Computed values

rhombohedral thallium lead triiodide (No. 148); PET-OMat-S (machine-learned potential) (remark: without LO-TO splitting); highest optical phonon frequency at Γ: 90 cm⁻¹